{"formula": "cooperite (PtS)", "case": "vanadium on the Pt site, 1 out of 16", "xc": "HSE06", "remark": "doubtful: it includes the strain energy of another functional's geometry", "substitutional energy [eV]": -0.9}